Compound & System & Theory & Remark & Dissociation energy at 0 K [eV] \\
\hline
GeH$_2$(OH)$_2$(g) dissociating to GeH$_2$(OH)(g) and OH(g) & - & PBE0-D3(BJ)//ωB97X-D3(BJ) & not checked against measurements & 4.29 \\
gas-phase dissociation GaCl3(NMe3) → GaCl3 + NMe3 & - & B2GP-PLYP-D3(BJ)//ωB97X-D3(BJ) & not checked against measurements & 1.77 \\
gas-phase dissociation GeMe3(Me-amd) → GeMe3 + Me-amd & Me-amd: N,N'-dimethylacetamidinato & r²SCAN-D4//ωB97X-D3(BJ) & not checked against measurements & 3.09 \\
the gas-phase dissociation SiF(NMe2)3 → SiF(NMe2)2 + NMe2 & - & PBE0-D3(BJ)//ωB97X-D3(BJ) & not checked against measurements & 4.11 \\
gas-phase dissociation TeH(SiMe3) → TeH + SiMe3 & - & PBE0-D3(BJ)//ωB97X-D3(BJ) & not checked against measurements & 2.89 \\
the gas-phase dissociation CH2I → CH2 + I & - & ωB97M-V//ωB97X-D3(BJ) & not checked against measurements & 2.73 \\
gas-phase dissociation Mo(cod)(CO)3 → Mo(CO)3 + cod & cod: 1,5-cyclooctadiene & ωB97M-V//ωB97X-D3(BJ) & not checked against measurements & 2.30 \\
gas-phase dissociation In(EtCp)Me → In(EtCp) + CH3 & - & B2GP-PLYP-D3(BJ)//ωB97X-D3(BJ) & not checked against measurements & 0.14 \\
N$_2$F$_4$ → NF$_2$ + NF$_2$ (gas phase) & parent molecule: tetrafluorohydrazine & ωB97M-V//ωB97X-D3(BJ) & not checked against measurements & 0.82 \\
vapor-phase elimination of atomic F from C$_2$HF to give C$_2$H & parent molecule: fluoroacetylene & PBE0-D3(BJ)//ωB97X-D3(BJ) & not checked against measurements & 5.65 \\
gas-phase dissociation GaMe(CF3) → GaMe + CF3 & - & PBE0-D3(BJ)//ωB97X-D3(BJ) & not checked against measurements & 1.40 \\
Ca(OH)$_2$(g) dissociating to Ca(OH)(g) and OH(g) & - & ωB97M-V//ωB97X-D3(BJ) & not checked against measurements & 4.68 \\
gas-phase dissociation SnH2(OMe) → SnH2 + OCH3 & - & PBE0-D3(BJ)//ωB97X-D3(BJ) & not checked against measurements & 2.09 \\
vapor-phase elimination of atomic Cl from SiCl$_2$(SH) to give SiCl(SH) & - & CCSD(T)//ωB97X-D3(BJ) & not checked against measurements & 2.75 \\
vapor-phase elimination of atomic Cl from PO$_2$Cl to give PO$_2$ & - & B2GP-PLYP-D3(BJ)//ωB97X-D3(BJ) & not checked against measurements & 3.36 \\
the gas-phase dissociation FeCl2(CO)4 → FeCl(CO)4 + Cl & - & r²SCAN-D4//ωB97X-D3(BJ) & not checked against measurements; the double hybrid and the other functionals disagree & 2.33 \\